Calculated properties

1. Ni$_2$Al (Pnma): DFT (r2SCAN) average Bader volume of Ni 14.2 Å^3, average Bader volume of Al 5.3 Å^3